1. K2CaMgP2 [Ibam]: r2SCAN+rVV10 shifted to the HSE06 gap refractive index at 589 nm (along a) 2.67, refractive index at 589 nm (along b) 2.57, refractive index at 589 nm (along c) 2.66
2. orthorhombic magnesium iron chromium oxide Mg14FeCrO16 [#47]: r2SCAN+U shifted to the HSE06 gap refractive index at 589 nm (along a) 1.76, refractive index at 589 nm (along b) 1.76, refractive index at 589 nm (along c) 1.74
3. CaGaSiH [P3m1]: r2SCAN shifted to the HSE06 gap refractive index at 589 nm (across c) 4.83, refractive index at 589 nm (along c) 4.33
4. SrSiH6 [R-3m]: r2SCAN shifted to the HSE06 gap refractive index at 589 nm (across c) 2.02, refractive index at 589 nm (along c) 2.10
5. monoclinic C12H12N2O2S2 [#14]: r2SCAN+rVV10 shifted to the HSE06 gap refractive index at 589 nm (at 16° from a) 1.75, refractive index at 589 nm (along b) 2.04, refractive index at 589 nm (at 18° from c) 2.15
6. hexagonal AgY3SiSe7 [#173]: r2SCAN shifted to the HSE06 gap refractive index at 589 nm (across c) 3.03, refractive index at 589 nm (along c) 2.96
7. trigonal BiCs3Sb2O6 [#164]: r2SCAN shifted to the HSE06 gap with spin–orbit coupling refractive index at 589 nm (across c) 2.33, refractive index at 589 nm (along c) 2.17
8. monoclinic HgAg2GeSeS3 [#8]: r2SCAN shifted to the HSE06 gap refractive index at 589 nm (along b) 2.85, refractive index at 589 nm (at 6° from a) 2.96, refractive index at 589 nm (nearly perpendicular to the ab plane) 3.01